{"compound": "aqueous cleavage of the Si-O bond of Si(C2H5)(OH)2-OSiH3 (a cluster model of a low-k film or a silane's monolayer) by water (helped by H3PO4)", "system": "3 additional explicit H₂O, etchant at 1 mol L⁻¹, associative reaction path", "method": "r2SCAN-D4/SMD//B3LYP-D4", "remark": "this method missed its lab check; the change with temperature is unreliable", "log10 of the Eyring rate per bond in s⁻¹ (80 °C, 1 mol/L of etchant)": -2.0, "log10 of the Eyring rate per bond in s⁻¹ (160 °C, 1 mol/L of etchant)": -1.4}
{"compound": "aqueous oxidation of the Si-Si bond of SiH2(OH)-Si(SiH3)(GeH3)2 (a cluster model of SiGe) by peracetic acid", "system": "3 additional explicit water molecules, 1 M etchant, stepwise oxidation", "method": "LC-ωPBE-D3(BJ)/SMD//B3LYP-D4", "remark": "this method missed its lab check; the change with temperature is unreliable", "log10 of the Eyring rate per bond in s⁻¹ (80 °C, 1 mol/L of etchant)": -3.2}
{"compound": "aqueous-phase silicon–oxygen bond cleavage by OH⁻ in hydrogen silsesquioxane modeled as the SiH2(OH)–OSiH3 cluster", "system": "3 additional explicit H₂O, etchant at 1 mol L⁻¹, associative reaction path", "method": "r2SCAN-D4/SMD//B3LYP-D4", "remark": "this method missed its lab check; the change with temperature is unreliable", "log10 of the Eyring rate per bond in s⁻¹ (80 °C, 1 mol/L of etchant)": 6.2}
{"compound": "F⁻-mediated splitting of Ge(SiH3)(OH)2-SiH3 (SiGe model cluster) at its Ge–Si bond under aqueous conditions", "system": "3 additional explicit H₂O, etchant at 1 mol L⁻¹, associative reaction path", "method": "PBE0-D3(BJ)/SMD//B3LYP-D4", "remark": "this method missed its lab check; the change with temperature is unreliable; ωB97M-V's barriers for Ge and SiGe are far above those from measured etch rates", "log10 of the Eyring rate per bond in s⁻¹ (80 °C, 1 mol/L of etchant)": -6.9}
{"compound": "cleavage of the Si–O bond by aqueous OH⁻ in the Si(OSiH3)2(OCH3)-OSiH3 cluster model of SiO2", "system": "3 additional explicit H₂O, etchant at 1 mol L⁻¹, associative reaction path", "method": "LC-ωPBE-D3(BJ)/SMD//B3LYP-D4", "remark": "this method missed its lab check; the change with temperature is unreliable", "log10 of the Eyring rate per bond in s⁻¹ (80 °C, 1 mol/L of etchant)": 1.9}
{"compound": "OH⁻-induced rupture of the Si–C bond of Si(OH)3-CH2SiH3 (a molecular model of SiC or SiCO) in aqueous media", "system": "no further explicit waters, etchant at 1 mol/L, associative path", "method": "PBE0-D3(BJ)/SMD//B3LYP-D4", "remark": "this method missed its lab check; the change with temperature is unreliable; with so few waters the separated reactants lie too high, so the etchant seems too reactive", "log10 of the Eyring rate per bond in s⁻¹ (80 °C, 1 mol/L of etchant)": 0.0}
{"compound": "aqueous cleavage of the Si-H bond of SiH(SiH3)2-H (a cluster model of silicon) by water (helped by F⁻)", "system": "3 additional explicit H₂O, etchant at 1 mol L⁻¹, associative reaction path", "method": "ωB97M-V/C-PCM//B3LYP-D4", "remark": "this method missed its lab check; the change with temperature is unreliable", "log10 of the Eyring rate per bond in s⁻¹ (80 °C, 1 mol/L of etchant)": -5.4}
{"compound": "Si–Si bond rupture in aqueous medium with NH2O⁻ as the etching species (silicon represented by the cluster Si(SiH3)(OH)2–SiH3)", "system": "3 additional explicit H₂O, etchant at 1 mol L⁻¹, associative reaction path", "method": "ωB97M-V/C-PCM//B3LYP-D4", "remark": "this method missed its lab check; the change with temperature is unreliable", "log10 of the Eyring rate per bond in s⁻¹ (80 °C, 1 mol/L of etchant)": 6.9}
{"compound": "the aqueous oxidation of the Si-Ge bond of Si(OSiH3)2(GeH3)-GeH3 (a cluster model of SiGe under its native oxide) by H2O2", "system": "3 further explicit waters, etchant at 1 mol/L, multistep oxidation", "method": "r2SCAN-D4/SMD//B3LYP-D4", "remark": "this method missed its lab check; the change with temperature is unreliable; ωB97M-V's barriers for Ge and SiGe are far above those from measured etch rates", "log10 of the Eyring rate per bond in s⁻¹ (80 °C, 1 mol/L of etchant)": 2.4}
{"compound": "the aqueous cleavage of the Si-O bond of Si(OSi(OH)3)(OH)2-OSi(OH)3 (a cluster model of SiO2) by HF", "system": "3 further explicit waters, etchant at 1 mol/L, associative path", "method": "ωB97M-V/C-PCM//B3LYP-D4", "remark": "this method missed its lab check; the change with temperature is unreliable", "log10 of the Eyring rate per bond in s⁻¹ (80 °C, 1 mol/L of etchant)": 2.5}
{"compound": "aqueous cleavage of the Si-Si bond of SiH2(OH)-SiH2BH3⁻ (a cluster model of boron-doped silicon) by F⁻", "system": "3 additional explicit H₂O, etchant at 1 mol L⁻¹, associative reaction path", "method": "LC-ωPBE-D3(BJ)/SMD//B3LYP-D4", "remark": "this method missed its lab check; the change with temperature is unreliable; continuum solvation is poor at so high a charge", "log10 of the Eyring rate per bond in s⁻¹ (80 °C, 1 mol/L of etchant)": -10.7}
{"compound": "the aqueous cleavage of the Al-Sb bond of Al(OH)2(H2O)-SbH2 (a cluster model of AlSb) by HF", "system": "3 further explicit waters, etchant at 1 mol/L, a path on which the metal first binds the new group", "method": "LC-ωPBE-D3(BJ)/SMD//B3LYP-D4", "remark": "this method missed its lab check; the change with temperature is unreliable; the metal has fewer neighbors than in many solids, so may react far more easily than its film; the metal may hold too few waters; ωB97M-V's barriers on metals are below measured ones", "log10 of the Eyring rate per bond in s⁻¹ (80 °C, 1 mol/L of etchant)": 7.5}
{"compound": "the aqueous cleavage of the Zr-O bond of ZrF3-OZr(OH)3 (a cluster model of ZrO2) by HF2⁻", "system": "3 further explicit waters, etchant at 1 mol/L, a path on which the metal first binds the new group", "method": "r2SCAN-D4/SMD//B3LYP-D4", "remark": "this method missed its lab check; the change with temperature is unreliable; the metal has fewer neighbors than in many solids, so may react far more easily than its film; the metal may hold too few waters; ωB97M-V's barriers on metals are below measured ones; forms with a further bridge, which can be much lower, were left out", "log10 of the Eyring rate per bond in s⁻¹ (80 °C, 1 mol/L of etchant)": 6.0}
{"compound": "HBr attack on a WO2(OH)-OWO2OH cluster representing WO3 with W–O bond rupture in aqueous medium", "system": "reactants plus 3 explicit H2O, preformed etchant complex conc. 1 M, incoming group attaches to the metal first", "method": "ωB97M-V/C-PCM//B3LYP-D4", "remark": "this method missed its lab check; the change with temperature is unreliable; the metal has fewer neighbors than in many solids, so may react far more easily than its film; the metal may hold too few waters; ωB97M-V's barriers on metals are below measured ones; forms with a further bridge, which can be much lower, were left out", "log10 of the Eyring rate per bond in s⁻¹ (80 °C, 1 mol/L of preassociated etchant)": 6.2}
{"compound": "aqueous cleavage of the Ge-Ge bond of Ge(OGeH3)3-GeH3 (a cluster model of germanium under its native oxide) by OH⁻", "system": "3 additional explicit H₂O, etchant at 1 mol L⁻¹, associative reaction path", "method": "PBE0-D3(BJ)/SMD//B3LYP-D4", "remark": "this method missed its lab check; the change with temperature is unreliable; ωB97M-V's barriers for Ge and SiGe are far above those from measured etch rates", "log10 of the Eyring rate per bond in s⁻¹ (80 °C, 1 mol/L of etchant)": -0.4}
{"compound": "cleavage of the Si–N bond of the silicon nitride cluster model Si(NH2)2F-NH2 by HF in aqueous solution", "system": "3 additional explicit H₂O, etchant at 1 mol L⁻¹, associative reaction path", "method": "PBE0-D3(BJ)/SMD//B3LYP-D4", "remark": "this method missed its lab check; the change with temperature is unreliable; ωB97M-V's Si-N barriers are far below those from measured etch rates", "log10 of the Eyring rate per bond in s⁻¹ (80 °C, 1 mol/L of etchant)": 8.4}
{"compound": "reaction of the TiO2 model cluster Ti(OH)3-OTi(OH)3 with HF2⁻ and NH4⁺ in water that breaks the Ti–O bond", "system": "reactants plus 3 explicit H2O, preformed etchant complex conc. 1 M, incoming group attaches to the metal first", "method": "PBE0-D3(BJ)/SMD//B3LYP-D4", "remark": "this method missed its lab check; the change with temperature is unreliable; the metal has fewer neighbors than in many solids, so may react far more easily than its film; the metal may hold too few waters; ωB97M-V's barriers on metals are below measured ones; forms with a further bridge, which can be much lower, were left out", "log10 of the Eyring rate per bond in s⁻¹ (80 °C, 1 mol/L of preassociated etchant)": 4.7}
{"compound": "F⁻-mediated splitting of GeHF2-SiH3 (SiGe model cluster) at its Ge–Si bond under aqueous conditions", "system": "3 additional explicit H₂O, etchant at 1 mol L⁻¹, associative reaction path", "method": "PBE0-D3(BJ)/SMD//B3LYP-D4", "remark": "this method missed its lab check; the change with temperature is unreliable; B3LYP-D4 and ωB97M-V disagree, so the saddle may be misplaced; ωB97M-V's barriers for Ge and SiGe are far above those from measured etch rates", "log10 of the Eyring rate per bond in s⁻¹ (80 °C, 1 mol/L of etchant)": -10.7}
{"compound": "reaction in which H2O2 in water oxidizes the germanium–silicon bond of the SiGe model cluster Ge(SiH3)2(OH)-SiH3", "system": "3 additional explicit water molecules, 1 M etchant, stepwise oxidation", "method": "ωB97M-V/C-PCM//B3LYP-D4", "remark": "this method missed its lab check; the change with temperature is unreliable; ωB97M-V's barriers for Ge and SiGe are far above those from measured etch rates", "log10 of the Eyring rate per bond in s⁻¹ (80 °C, 1 mol/L of etchant)": -4.2}
{"compound": "the aqueous cleavage of the Si-N bond of Si(NH2)3-N(SiH3)2 (a cluster model of silicon nitride) by HF with H3O⁺", "system": "3 further explicit waters, etchant at 1 mol/L, its parts already together, associative path", "method": "PBE0-D3(BJ)/SMD//B3LYP-D4", "remark": "this method missed its lab check; the change with temperature is unreliable; probably overstates the barrier, as another protonated group would leave first; ωB97M-V's Si-N barriers are far below those from measured etch rates", "log10 of the Eyring rate per bond in s⁻¹ (80 °C, 1 mol/L of preassociated etchant)": 1.5}
{"compound": "oxidation of the Ge-Si bond in the SiGe cluster model GeH2(OH)-SiH3 by aqueous peracetic acid", "system": "3 additional explicit water molecules, 1 M etchant, stepwise oxidation", "method": "LC-ωPBE-D3(BJ)/SMD//B3LYP-D4", "remark": "this method missed its lab check; the change with temperature is unreliable; ωB97M-V's barriers for Ge and SiGe are far above those from measured etch rates", "log10 of the Eyring rate per bond in s⁻¹ (80 °C, 1 mol/L of etchant)": -3.7}
{"compound": "Si(SiH3)3-H + HF (Si-H cleavage in water, Si cluster model)", "system": "1 M etchant, +3 explicit H2O, direct reaction, no adduct formed", "method": "PBE0-D3(BJ)/SMD//B3LYP-D4", "remark": "this method missed its lab check; the change with temperature is unreliable", "log10 of the Eyring rate per bond in s⁻¹ (80 °C, 1 mol/L of etchant)": -4.3}
{"compound": "the aqueous cleavage of the Si-N bond of Si(NHSiH3)2F-NHSiH3 (a cluster model of silicon nitride) by HF with H3O⁺", "system": "3 further explicit waters, etchant at 1 mol/L, its parts already together, associative path", "method": "r2SCAN-D4/SMD//B3LYP-D4", "remark": "this method missed its lab check; the change with temperature is unreliable; ωB97M-V's Si-N barriers are far below those from measured etch rates", "log10 of the Eyring rate per bond in s⁻¹ (80 °C, 1 mol/L of preassociated etchant)": 6.5}
{"compound": "the aqueous cleavage of the Si-N bond of Si(OH)3-N(SiH3)2 (a cluster model of silicon nitride) by HF with H3O⁺", "system": "3 further explicit waters, etchant at 1 mol/L, its parts already together, associative path", "method": "r2SCAN-D4/SMD//B3LYP-D4", "remark": "this method missed its lab check; the change with temperature is unreliable; ωB97M-V's Si-N barriers are far below those from measured etch rates", "log10 of the Eyring rate per bond in s⁻¹ (80 °C, 1 mol/L of preassociated etchant)": 2.9}